First-principles data

When Ga₃Al₅Sb₇As (space group No. 160) is calculated with DFT-PBEsol (remark: doubtful: the gap is so narrow that the bands may be crossed or inverted), the calculated band gap is 0.14 eV. We ran DFT-HSE06 on BaHgAsF (space group No. 129) and found that its calculated band gap is 0.27 eV. When AsS (space group P-3m1) is calculated with evGW@r2SCAN (remark: doubtful), the calculated band gap is 0.45 eV. Experimentally, AsS (realgar, P21/c) has a band gap of 2.5 eV. When C₅H₁₄ClN₃ (space group No. 14) is calculated with HSE06+D3, the calculated band gap is 5.94 eV. When La₄PtO₈ (space group No. 65) is calculated with DFT-HSE06, the calculated band gap is 3.30 eV. We ran DFT-r2SCAN on Hf₂PdN (space group No. 63) (+2% uniaxial strain along [100]) and found that its calculated band gap is 0.00 eV. We ran DFT-PBEsol on V₆MnCo (space group No. 65) (+0.75% biaxial strain in the (010) plane) and found that its calculated band gap is 0.00 eV. When Li₄Pb₂S₅O (space group No. 8) (on the lattice of Li4Ge2S5O) is calculated with DFT-HSE06, the calculated band gap is 1.22 eV. We ran HSE12s on TiNb2WC4 (space group R3m) and found that its calculated band gap is 0.00 eV. We ran mBEEF on Zr2Ir2Al3Ga (space group Cm) and found that its calculated band gap is 0.00 eV. When wurtzite ZnS (+3% biaxial strain in the (11-20) plane, other dimensions held) is calculated with DFT-HSE06, the calculated band gap is 2.99 eV. Experiment gives unstrained ZnS (2H, P63mc) a band gap of 3.91 eV (2 K, gap at Gamma). We ran DFT (LDA) on Mn₃Co (space group No. 194) (at 2 GPa) and found that its calculated band gap is 0.00 eV. When TaNb₂W₄Mo (space group No. 166) is calculated with GAM, the calculated band gap is 0.00 eV. When Rb2TaNbO6 (space group Imm2) is calculated with WC, the calculated band gap is 2.36 eV. When Ga3In4As4Sb3 (space group R3m) (at 8 GPa) is calculated with DFT-HSE06, the calculated band gap is 1.05 eV. We ran HSE12 on Ca2Pd2Zn (space group Immm) (+5.4% shear strain between [010] and [100]) and found that its calculated band gap is 0.00 eV. When B7P2AsSb4 (space group R3m) is calculated with DFT-HSE06, the calculated band gap is 0.98 eV. We ran DFT-HSE06 on cubic TiO₂ (space group No. 225) and found that its calculated band gap is 2.64 eV. Measurements on TiO2 (anatase, I41/amd) find a band gap of 3.2 eV. We ran DFT-r2SCAN on cubic CsMnCl₃ (-3% biaxial strain in the (001) plane) and found that its calculated band gap is 3.50 eV. When Pt₅Se₆Te₄ (space group No. 164) is calculated with r2SCAN+D3(BJ), the calculated band gap is 0.00 eV. When Ba₂Pb₂As₂O (space group No. 139) (on the lattice of Ba2Ca2As2O) is calculated with DFT-HSE06, the calculated band gap is 0.00 eV. We ran RS-DDH on C₁₄H₁₄N₄O₆ (space group No. 2) (+1.2% uniaxial strain along [010]) and found that its calculated band gap is 5.17 eV. When Zn₅S₃Se₂ (space group No. 160) (-0.75% uniaxial strain along [0001]) is calculated with vdW-DF2, the calculated band gap is 1.07 eV. When In2GaSe2S (space group P3m1) is calculated with r2SCAN+D3(BJ), the calculated band gap is 0.98 eV. We ran r2SCAN+D3(BJ) on Si2H2Cl4 (space group P21/c) and found that its calculated band gap is 5.01 eV. We ran r2SCAN+D3(BJ) on SiS₂ (space group No. 140) and found that its calculated band gap is 3.13 eV. We ran LC-ωPBE on Ba₄Nb₂O₉ (space group No. 176) and found that its calculated band gap is 10.73 eV. We ran HSE06+D3(BJ) on TaW₃Se₈ (space group No. 187) (-2% uniaxial strain along [11-20]) and found that its calculated band gap is 0.00 eV. When FePd₄Ni₄ (space group No. 12) (+2% biaxial strain in the (100) plane, other dimensions held) is calculated with DFT-HSE06, the calculated band gap is 0.00 eV. We ran DFT-HSE06 on CrS (space group No. 194) (+1.2% biaxial strain in the (0001) plane) and found that its calculated band gap is 0.00 eV. When BaZnS₂O₈ (space group No. 147) is calculated with RS-DDH, the calculated band gap is 8.98 eV. We ran DFT-PBEsol on LaYMgAl (space group No. 99) and found that its calculated band gap is 0.00 eV.